DFT results

Compound	Space group	Method	Remark	Formation enthalpy [eV per atom]
Y₃Ag₄InS₈	#12	DFT-r2SCAN	doubtful: it includes the strain energy of another functional's geometry	-1.26